Simulation summary

compound & symmetry & system & method & remark & result \\
\hline
gas-phase dissociative ionization e⁻ + ScCp2(SH) → ScCp(SH)⁺ + Cp + 2 e⁻ & - & - & B2GP-PLYP-D3(BJ)//ωB97X-D3(BJ) & not checked against measurements & thermochemical threshold E$_{th}$(0 K) 10.47 eV \\
scandium and tungsten co-doped tetragonal-phase HfO$_2$ (P42/nmc), at 12.5% and 6.25% of cation sites, respectively & - & unstressed, disorder represented by a single Hf$_{26}$Sc$_4$W$_2$O$_{64}$ quasirandom cell & GGA-PBEsol & the same calculation in r2SCAN+rVV10 missed its lab check; the tetragonal cell is distorted, and is tetragonal only on average & energy difference from the polar Pca2_1 phase, E − E(Pca2_1) 26.6 meV per formula unit \\
polar orthorhombic (Pca21) Hf0.5Zr0.5O2 with C on 3.12% of the anion sites and compensating vacancies on 3.12% of the O sites & - & stress-free, one quasi-random Hf16Zr16C2O60 cell, single domain, axis 1 the long one and 3 along the polarization as counted from fluorite & r2SCAN+rVV10 & - & clamped-ion piezoelectric constant e33 0.57 C/m²; ion-relaxation contribution to e33 -1.38 C/m²; clamped-ion component C33 of the elastic tensor 441 GPa \\
cubic Y2O3 & Ia-3 & N on O's site, net spin 0 μB at charge +1 and 1 μB at charge 0 & HSE & one charge is never the lowest (negative U); the spin is unsure; a lower electronic state was found; the carrier changes its orbital on the way; one vibration describes it poorly; from an extrapolated curve; such barriers missed their lab check, and real ones can be far lower & classical electron capture barrier at charge +1 from the configuration coordinate diagram 0.01 eV \\
alpha-quartz SiO2 & P3221 & Hf on Si's site next to interstitial Na, charge 0, spin 1/2, about C1 symmetry, nucleus: Si with 4 O at 1.58 to 1.64 Å, 3.52 Å from the atom with the most spin & HSE & this charge is never the stable one; the isotropic part lacks core polarization & ²⁹Si A-tensor principal component of least magnitude -6.72 MHz; median-magnitude eigenvalue of A(²⁹Si) -7.11 MHz; ²⁹Si principal hyperfine coupling constant of largest magnitude -9.17 MHz \\
AlTa$_2$C & P6$_3$/mmc, No. 194 & F$_{i}$ diffusion, fastest diffusion direction, in the (001) plane, p(HF) = p(H$_2$) = 1 bar, assuming a dilute solution and no compound formation & r2SCAN + harmonic transition-state theory & not checked against measurements; one saddle of the network is mostly a move of host atoms, with an assumed prefactor & log10 P (permeability in atoms/m/s, T = 100 °C) -8.6; log10 P (permeability in atoms/m/s, T = 400 °C) 3.1; log10 P (permeability in atoms/m/s, T = 800 °C) 8.7 \\
single W_Al defect 2.9 Å beneath the Al-terminated NiAl(100) surface & - & - & RPBE on rescaled rev-vdW-DF2 geometries & the same calculation in rev-vdW-DF2 missed its lab check on pure metals; the clean slab may be magnetic & substitutional formation energy E$_{form}$ (W supplied by solid tungsten, Al removed to solid aluminum) 2.27 eV \\
NH$_3$* → NH$_2$* + H* on Ir(111) precovered with 2.9 PF$_3$/nm² & - & supercell area of 1.03 nm² & harmonic transition-state theory on rev-vdW-DF2 & this method missed its lab check on clean surfaces' barriers & log10 k$_{fwd}$ (s⁻¹) at 200 °C 0.3; log10 k$_{fwd}$ (s⁻¹) at 300 °C 2.4; log10 k$_{fwd}$ (s⁻¹) at 400 °C 3.9; lg(k$_{rev}$/s⁻¹) at 300 °C, site-normalised, unit coverages 5.8 \\
amorphous In-Zn oxide (In:Zn = 1:2) & - & O atom (bonded to 2 In and 2 Zn at 1.99 to 2.22 Å), defect-free, quenched sample 5 & LAK on r2SCAN geometries & such values missed their lab check; a learned potential made the glass & nuclear quadrupole coupling constant C_Q of ¹⁷O 2.54 MHz \\
Zn at the Σ11 (332)[1$\bar{1}$0] symmetric tilt grain boundary of fcc Cu & - & Cu substitutional site, 3.6 Å off the boundary plane, 1 solute/1.20 nm² & r²SCAN & this method missed its lab check & energy change on moving the solute from a substitutional site in bulk Cu to the segregation site -0.04 eV \\
gallium mononitride (GaN) & P6$_3$mc, No. 186 & cleavage fracture along a (10$\bar{1}$0) sheet of Cu_i defects, wurtzite, 1.51 Cu atoms/nm² (1 per 4 primitive surface cells), charge-neutral supercell, cleaved across an interlayer spacing of 1.84 Å, both faces terminated by Ga and N & r²SCAN & - & cleavage stress σ at an opening of 0.25 Å (unrelaxed) 27.5 GPa; cleavage stress σ at an opening of 0.45 Å (unrelaxed) 30.9 GPa; cleavage stress σ at an opening of 0.65 Å (unrelaxed) 28.4 GPa; cleavage stress σ at an opening of 0.9 Å (unrelaxed) 22.5 GPa; cleavage stress σ at an opening of 1.4 Å (unrelaxed) 11.9 GPa; cleavage stress σ at an opening of 2.2 Å (unrelaxed) 3.80 GPa \\
cubic gallium monoarsenide & - & gallium on the arsenic site paired with nitrogen at the arsenic position, charge 0, spin 1, about Cs symmetry, nucleus: As with 4 Ga at 2.45 to 2.47 Å, 4.02 Å from the atom with the most spin, mean of 2 alike, the lower in isotropic coupling's size of 2 such & DD-PBE0 on HSE06 geometries & the ground state is unsure; the isotropic part lacks core polarization & A$_{iso}$(⁷⁵As) 19.7 MHz; ⁷⁵As anisotropic HFCC (A∥ − A$_{iso}$)/2 7.54 MHz \\
Al–O bond cleavage in Al(OH)$_2$(H$_2$O)-OAl(OH)$_2$(H$_2$O) (a cluster model of Al$_2$O$_3$) by HBr in aqueous solution & - & 3 more waters included explicitly, 1 mol dm⁻³ etchant with its components already associated, proceeds directly with no adduct & ωB97M-V/SMD//B3LYP-D4 & this method missed its lab check; the metal has fewer neighbors than in many solids, so may react far more easily than its film; the metal may hold too few waters; ωB97M-V's barriers on metals are below measured ones; forms with a further bridge, which can be much lower, were left out & gas-phase electronic term ΔE‡_gas of the Gibbs energy of activation at 25 °C 74.7 kJ mol⁻¹; continuum solvation term of the activation Gibbs energy ΔG‡ at 25 °C -5.8 kJ mol⁻¹; ZPE contribution to ΔG‡ at 25 °C -4.0 kJ mol⁻¹; thermal enthalpy component of the free energy barrier at 25 °C -0.4 kJ mol⁻¹; ΔG‡ − ΔH‡ at 25 °C (entropic term, −TΔS‡) 0.0 kJ mol⁻¹ \\
clean Co(0001) surface & - & band of the bend of CH bonded to two C and Co (mixed with the bend of CH bonded to two C; the 2nd highest in wavenumber of 3 such; 2 modes per cell) at the reacting site after the step aniline → NHPh* + H* (aniline dissociates at a bond to H), 0.8 nm² surface cell & r2SCAN+rVV10 & the product may have lower forms & participation of the named motion in the band 37 % \\
Si3H8 adsorbed on Ru/Si-terminated CsCl-type RuSi(110) precovered with 12.3 O per nm² & - & 0.97 nm² cell & rev-vdW-DF2 & the surface itself rearranges; the layer rearranges into a lower form than its reference; an adsorbed state may be short-lived; it may split as it lands; the layer has a lower arrangement that the search missed; the search may have missed a lower arrangement of the layer; may include a further rebuilding of the surface & q$_{ads}$ (Bader) 0.13 e; adsorption-induced work function change -0.58 eV; highest adsorbate normal-mode frequency (harmonic approximation) 2196 1/cm \\
an extra Ca atom in amorphous SiOCN with 11% H & - & mean over cells' lowest sites & DD-PBE0 on r2SCAN geometries & not checked against measurements; the glass is a bond-switching model; a charge between them is left out, as it didn't stay on the guest & E(+2/0) - E$_{VBM}$ 3.86 eV \\